{"compound": "Pd8SeS", "space_group": "P-4", "method": "MS0", "remark": "doubtful: it includes the strain energy of another functional's geometry", "energy of mixing from Pd4Se and Pd4S in the P-421c structure [meV/atom]": 1.762}